r2SCAN gives a Pt-on-Rh substitution (PtRh) in U₂Rh₂In (P4/mbm) (8.33% Pt-doped) a near-Fermi-level density of states (DOS, window half-width ≈ 0.4 eV) of 1.243 states/eV per atom, an electron spin polarization in an energy window around E_F of 50.07 %, a net spin magnetic moment per cell of 26.08 Bohr magnetons and a maximum site-projected spin moment of 2.076 Bohr magnetons.
LDA predicts that C substituting for N (next to 4 Ti and 2 Zr) in ZrTi2MoN2 (P2/m) (1 in 8) has a near-Fermi-level density of states (DOS, window half-width ≈ 0.4 eV) of 0.563 states/eV per atom.
LAK gives a neutral H interstitial (Hᵢ) in tantalum heminitride (P-31m) (calculated in a cell of 27 atoms) a near-Fermi-level density of states (DOS, window half-width ≈ 0.4 eV) of 0.355 states/eV per atom.
HSE06 gives Mg2Y2Rh4SnSi3 (Cm) a near-Fermi-level density of states (DOS, window half-width ≈ 0.4 eV) of 0.350 states/eV per atom.
GAM gives a neutral missing Ta atom (VTa) (8-fold site) in Ta₄Mo₃ (I4/mmm) (calculated in a cell of 35 atoms) a near-Fermi-level density of states (DOS, window half-width ≈ 0.4 eV) of 1.005 states/eV per atom.
PBEsol predicts that a Ga-on-Cu substitution (GaCu) in CuCr₂Te₄ (I4₁/amd) (1 in every 4 substituted) has a near-Fermi-level density of states (DOS, window half-width ≈ 0.4 eV) of 0.295 states/eV per atom, an electron spin polarization in an energy window around E_F of 43.71 %, a net spin magnetic moment per cell of 22.44 Bohr magnetons and a maximum site-projected spin moment of 2.943 Bohr magnetons.
LDA predicts that BaMgAuSi₂ (F222) has a near-Fermi-level density of states (DOS, window half-width ≈ 0.4 eV) of 0.297 states/eV per atom.
HSE06 gives a neutral missing O atom (VO) (site 2 of 3) in MgNi₂O₄ (C2/m) (calculated in a cell of 28 atoms) a near-Fermi-level density of states (DOS, window half-width ≈ 0.4 eV) of 0.019 states/eV per atom, a net spin magnetic moment per cell of 8 Bohr magnetons and a maximum site-projected spin moment of 1.681 Bohr magnetons.
HSE06+D3(BJ) predicts that a Bi-on-Se substitution (BiSe) (next to 3 Mo) in NbMoS₃Se (Cm) (1 in every 6 substituted) (remark: doubtful: the cell isn't fully relaxed) has a near-Fermi-level density of states (DOS, window half-width ≈ 0.4 eV) of 0.215 states/eV per atom, an electron spin polarization in an energy window around E_F of 4.15 %, a net spin magnetic moment per cell of 0.851 Bohr magnetons and a maximum site-projected spin moment of 0.317 Bohr magnetons.
r2SCAN predicts that a neutral Kr interstitial (Krᵢ) in Y₂PtPd₅ (Pbam) (calculated in a cell of 32 atoms) has a near-Fermi-level density of states (DOS, window half-width ≈ 0.4 eV) of 0.359 states/eV per atom.
HSEsol gives MgY₂N (P6₃/mmc) a near-Fermi-level density of states (DOS, window half-width ≈ 0.4 eV) of 0.726 states/eV per atom.
WC predicts that Be₁₇Ta₂ (R-3m) has a near-Fermi-level density of states (DOS, window half-width ≈ 0.4 eV) of 0.174 states/eV per atom.